First-principles data

r²SCAN+rVV10 predicts that amorphous Zr38La29Hf19Nb14 oxide (remark: a learned potential made the glass) has a minimum thermal conductivity at room temperature (Cahill-Pohl model) of 0.91 W m-1 K-1, a high-temperature k_min from the Cahill model of 1.0 W m-1 K-1, a longitudinal wave velocity of 5.16 km/s and a shear sound velocity of 2.63 km/s. HSE06 predicts that Cr incorporated on the Mg site (Cr_{Mg}) in amorphous Ca–Mg–Si–O (10 at.% Ca, 10 at.% Mg, 20 at.% Si and 60 at.% O) (remark: this method missed its lab check; a learned potential made the glass; HSE06 spreads holes too much in silica) has a standard deviation of the vertical +2 → +1 trap level above the valence band edge, taken over sites of 0.89 eV, a standard deviation of the vertical +1 → 0 trap level above the valence band edge, taken over sites of 0.62 eV, a standard deviation of the vertical 0 → +1 trap level above the valence band edge, taken over sites of 0.44 eV and a standard deviation of the vertical -1 → 0 trap level above the valence band edge, taken over sites of 0.47 eV. r²SCAN+rVV10 gives amorphous Zn60Si20W20 oxide (remark: a learned potential made the glass) an electronic dielectric constant of 3.49 and a relative permittivity εr (static) of 11.0. r2SCAN gives amorphous Fe0.58Nb0.2Cr0.11Sc0.11 (remark: a learned potential made the glass) a mass density (ρ) of 7.089 g/cm^3, an average coordination number of 12.64, an average nearest-neighbor bond length of 2.755 Å and a formation energy E_f of 0.187 eV per atom. HSE06 predicts that Ta incorporated on the Si site (Ta_{Si}) in amorphous SiN (atomic ratio Si:N = 42.9:57.1) (remark: this method failed its lab check in oxides; a learned potential made the glass) has a CTL standard deviation across sites, (+1/0), relative to E_VBM of 0.46 eV, a CTL standard deviation across sites, (0/-1), relative to E_VBM of 0.42 eV and a CTL standard deviation across sites, (+1/-1), relative to E_VBM of 0.35 eV. r²SCAN+rVV10 predicts that amorphous Sn0.69Si0.23In0.08O1.96 (remark: a learned potential made the glass) has a harmonic lattice specific heat CV at 100 K of 0.169 J g⁻¹ K⁻¹, a harmonic lattice specific heat CV at 150 K of 0.252 J g⁻¹ K⁻¹, a harmonic lattice specific heat CV at 200 K of 0.319 J g⁻¹ K⁻¹, a harmonic lattice specific heat CV at 250 K of 0.371 J g⁻¹ K⁻¹, a harmonic lattice specific heat CV at room temperature of 0.410 J g⁻¹ K⁻¹ and a harmonic lattice specific heat CV at 400 K of 0.464 J g⁻¹ K⁻¹. r²SCAN+rVV10 gives amorphous Hf0.55Nb0.45O2.23 (remark: a learned potential made the glass; this method failed its lab check; its conductivities tend to be low) an Allen-Feldman thermal conductivity at 600 K of 0.953 W m-1 K-1. r²SCAN+rVV10 predicts that amorphous Ta0.65Zr0.29La0.06O2.29 (remark: a learned potential made the glass) has a mass density (ρ) of 7.003 g/cm^3, a Young's modulus of 99.258 GPa, an average cation coordination number of 6.022, an average nearest-neighbor bond length of 2.057 Å and a formation energy E_f of -3.238 eV per atom. r²SCAN with HSE06's shift gives amorphous Ge0.34Sb0.2Te0.3S0.16 (remark: a learned potential made the glass) an index of refraction at 1550 nm of 4.543. r²SCAN+rVV10 gives amorphous silicon aluminum oxynitride (Al/(Si+Al) = 0.19, N/(N+O) = 0.5) (remark: a learned potential made the glass) a mass density (ρ) of 2.802 g/cm^3, a Young's modulus of 166.067 GPa, an average cation coordination number of 4.038, an average nearest-neighbor bond length of 1.720 Å and a formation energy E_f of -1.959 eV per atom. r2SCAN predicts that amorphous Fe0.57Co0.21Ta0.12Mo0.1 (remark: a learned potential made the glass) has a harmonic lattice specific heat CV at 500 K of 0.320 J g⁻¹ K⁻¹ and a harmonic lattice specific heat CV at 600 K of 0.323 J g⁻¹ K⁻¹. r2SCAN predicts that amorphous Ni0.5W0.17B0.33 (remark: a learned potential made the glass) has a harmonic lattice specific heat CV at 500 K of 0.359 J g⁻¹ K⁻¹ and a harmonic lattice specific heat CV at 600 K of 0.367 J g⁻¹ K⁻¹. r2SCAN gives amorphous Al0.74La0.17Si0.09O1.55 (remark: a learned potential made the glass) a DC dielectric constant of 10.452. HSE06 predicts that La incorporated on the Zr site (La_{Zr}) in amorphous Zr–Al–O (18.2 at.% Zr, 18.2 at.% Al and 63.6 at.% O) (remark: this method failed its lab check; a learned potential made the glass; the carrier often lies away from the defect) has a CTL standard deviation across sites, (0/-1), relative to E_VBM of 0.22 eV. r²SCAN+rVV10 predicts that amorphous Si62Mg17Ba11Al10 oxynitride with 20% N (remark: a learned potential made the glass) has a mass density (ρ) of 3.11 g/cm^3. r2SCAN predicts that amorphous Fe63B14Co13Ti10 (remark: a learned potential made the glass; this method failed its lab check) has a phonon thermal conductivity at room temperature of 0.88 W m-1 K-1. r²SCAN with HSE06's shift predicts that amorphous Ge0.15As0.29Se0.56 (remark: a learned potential made the glass) has an index of refraction at 1550 nm of 2.694. r²SCAN+rVV10 predicts that amorphous Ge0.06Te0.45Se0.49 (remark: a learned potential made the glass) has a harmonic lattice specific heat CV at 100 K of 0.194 J g⁻¹ K⁻¹, a harmonic lattice specific heat CV at 150 K of 0.219 J g⁻¹ K⁻¹, a harmonic lattice specific heat CV at 200 K of 0.231 J g⁻¹ K⁻¹, a harmonic lattice specific heat CV at 250 K of 0.237 J g⁻¹ K⁻¹, a harmonic lattice specific heat CV at room temperature of 0.240 J g⁻¹ K⁻¹ and a harmonic lattice specific heat CV at 400 K of 0.243 J g⁻¹ K⁻¹. r²SCAN+D3 gives amorphous Ge0.3Si0.09Sb0.19Se0.42 (remark: a learned potential made the glass) an energy of formation of -0.105 eV per atom. r²SCAN+rVV10 predicts that amorphous silicon calcium oxynitride (Ca/(Si+Ca) = 0.31, N/(N+O) = 0.45) (remark: a learned potential made the glass) has an average Born effective charge of Ca of 2.40 e, an average Born effective charge of N of -2.26 e, an average Born effective charge of O of -1.95 e and an average Born effective charge of Si of 3.10 e. r²SCAN+rVV10 predicts that amorphous Zn0.79Ge0.21O1.21 (remark: a learned potential made the glass; this method failed its lab check; its conductivities tend to be low) has an Allen-Feldman thermal conductivity at 600 K of 0.791 W m-1 K-1. r2SCAN predicts that amorphous Fe72Si15Ta13 (remark: a learned potential made the glass) has a mass density (ρ) of 8.924 g/cm^3, an average coordination number of 12.605, an average nearest-neighbor bond length of 2.626 Å and a formation energy E_f of -0.024 eV per atom. r²SCAN+rVV10 gives amorphous Ta0.64Al0.19Hf0.17O2.23 (remark: a learned potential made the glass) a harmonic lattice specific heat CV at 100 K of 0.129 J g⁻¹ K⁻¹, a harmonic lattice specific heat CV at 150 K of 0.193 J g⁻¹ K⁻¹, a harmonic lattice specific heat CV at 200 K of 0.243 J g⁻¹ K⁻¹, a harmonic lattice specific heat CV at 250 K of 0.282 J g⁻¹ K⁻¹, a harmonic lattice specific heat CV at room temperature of 0.312 J g⁻¹ K⁻¹ and a harmonic lattice specific heat CV at 400 K of 0.352 J g⁻¹ K⁻¹. HSE06 gives As on O's site in amorphous Al2O3 (remark: this method missed its lab check; a learned potential made the glass) a standard deviation of the vertical 0 → +1 trap level above the valence band edge, taken over sites of 0.33 eV, a standard deviation of the vertical 0 → -1 trap level above the valence band edge, taken over sites of 0.30 eV and a standard deviation of the vertical -1 → 0 trap level above the valence band edge, taken over sites of 0.57 eV. r2SCAN predicts that amorphous Fe0.76Hf0.16Cr0.08 (remark: a learned potential made the glass) has a harmonic lattice specific heat CV at 500 K of 0.324 J g⁻¹ K⁻¹ and a harmonic lattice specific heat CV at 600 K of 0.326 J g⁻¹ K⁻¹. r²SCAN+rVV10 predicts that amorphous As0.39Te0.61 (remark: a learned potential made the glass; this method failed its lab check; its conductivities tend to be low) has a κAF at room temperature of 0.139 W m-1 K-1 and a thermal diffusivity κ/(ρc) at room temperature of 0.113 mm²/s. r2SCAN predicts that amorphous W0.64N0.36 (remark: a learned potential made the glass) has a harmonic lattice specific heat CV at 500 K of 0.188 J g⁻¹ K⁻¹ and a harmonic lattice specific heat CV at 600 K of 0.192 J g⁻¹ K⁻¹. r²SCAN+rVV10 gives amorphous Hf0.72Sr0.28O1.72 (remark: a learned potential made the glass) a minimum thermal conductivity at room temperature (Cahill-Pohl model) of 0.78 W m-1 K-1, a high-temperature k_min from the Cahill model of 0.85 W m-1 K-1, a longitudinal wave velocity of 4.38 km/s and a shear sound velocity of 2.24 km/s. r²SCAN+D3 predicts that amorphous Ge0.25Te0.525S0.225 (remark: a learned potential made the glass) has an energy of formation of -0.050 eV per atom. r²SCAN with HSE06's shift predicts that amorphous Si0.83Ca0.17O1.83 (remark: a learned potential made the glass) has a theoretical Tauc band gap of 6.846 eV and an index of refraction at 633 nm of 1.521. r²SCAN+rVV10 predicts that amorphous Hf66Nb34 oxide (remark: a learned potential made the glass) has a mass density (ρ) of 7.42 g/cm^3. r²SCAN+rVV10 predicts that amorphous Ta0.67La0.33O2.17 (remark: a learned potential made the glass) has a harmonic lattice specific heat CV at 100 K of 0.139 J g⁻¹ K⁻¹, a harmonic lattice specific heat CV at 150 K of 0.197 J g⁻¹ K⁻¹, a harmonic lattice specific heat CV at 200 K of 0.241 J g⁻¹ K⁻¹, a harmonic lattice specific heat CV at 250 K of 0.274 J g⁻¹ K⁻¹, a harmonic lattice specific heat CV at room temperature of 0.299 J g⁻¹ K⁻¹ and a harmonic lattice specific heat CV at 400 K of 0.331 J g⁻¹ K⁻¹.